Calculated properties

Mg 4-atom cluster on α-cristobalite SiO2(101) with 4.9 F per square nanometre, unreacted with the surface by rev-vdW-DF2 (remark: the same calculation in r2SCAN+rVV10 missed its lab check; the flat form may be barely stable, or a saddle; the flat form isn't level) -> ΔE(upright or heaped − flat-lying) -0.50 eV